First-principles data

| Crystal | System | Method | Remark | Result |
|---|---|---|---|---|
| In2O3 (amorphous) | O atom (neighbours In at 2.03 Å (which has 5 O), In at 2.05 Å (5 O), In at 2.09 Å (6 O)), defect-free, quenched sample 5, 1 eV broadening, energy scale calibrated to ZnO's measured peak | LAK with a full core hole on r2SCAN geometries | not checked against measurements; a learned potential made the glass | oxygen K-edge photoabsorption cross section at peak 1 of 2 0.89 Mb; O K-edge XANES peak height (absolute cross section, 2nd of 2 peaks) 0.75 Mb |
| low-density non-crystalline InGaZnO4 (mass density 5.53 g/cm³) | O atom (neighbours Ga at 1.83 Å (which has 5 O), Zn at 1.90 Å (4 O), Zn at 1.91 Å (4 O)), defect-free, quenched sample 7, 1 eV broadening, energy scale calibrated to ZnO's measured peak | r2SCAN with a full core hole | not checked against measurements; a learned potential made the glass | oxygen K-edge photoabsorption cross section at peak 1 of 3 1.09 Mb; O K-edge XANES peak height (absolute cross section, 2nd of 3 peaks) 0.88 Mb; σ_peak (O K-edge XAS, peak 3 of 3) 0.61 Mb |